Calculated properties

At the r2SCAN level, orthorhombic AlPt₂La (No. 62) shows a density of 11.59 g/cm³, an energy above competing phases of 38 meV/atom, a cohesive energy of 5.91 eV/atom and a states at Fermi level of 0.39 per eV per atom.

According to r2SCAN+rVV10, indium mononitride (spin-restricted) has a density of 6.92 g/cm³ and a cohesive energy of 3.87 eV/atom. Measurements on InN (P63mc) find a cohesive energy of 3.86 eV per atom (heats of formation). Measurements on InN (wurtzite, P63mc) find a density of 6810 kg/m³ (300 K).

According to rev-vdW-DF2, orthorhombic lanthanum tritelluride (No. 63) has a density of 6.74 g/cm³, an energy above competing phases of -10 meV/atom and a states at Fermi level of 0.24 per eV per atom. In the lab, it shows a density of 6.88 g/cm³ (orthorhombic (pseudotetragonal)).

According to r2SCAN+rVV10, CuBe2GaTe4 (I-4) has a density of 5.58 g/cm³, an energy above competing phases of 13 meV/atom and a cohesive energy of 3.48 eV/atom.

According to r2SCAN, monoclinic MnZn₇Cd₂₄O₃₂ (No. 8) has a density of 6.41 g/cm³, an energy above competing phases of 66 meV/atom, a cohesive energy of 3.33 eV/atom and a states at Fermi level of 0.07 per eV per atom.

According to r2SCAN+rVV10, zinc-blende magnesium monoxide has a density of 2.83 g/cm³, an energy above competing phases of 171 meV/atom and a cohesive energy of 5.19 eV/atom. Measurements on MgO (Fm-3m) find a cohesive energy of 1000 kJ/mol, or 5.182 eV per atom (not a direct heat of vaporisation). Measurements on MgO (rock salt, Fm-3m) find a density of 3.584 g/cm³ (298 K, X-ray density).

According to r2SCAN+rVV10, rhombohedral RuAg₂Br₆ (No. 148) has a density of 5.66 g/cm³, an energy above competing phases of -7 meV/atom, a cohesive energy of 2.83 eV/atom and a states at Fermi level of 0.43 per eV per atom.

At the r2SCAN+rVV10 level, Ba3SiO5 (I4/mcm) shows a density of 5.84 g/cm³, an energy above competing phases of -10 meV/atom and a cohesive energy of 6.09 eV/atom.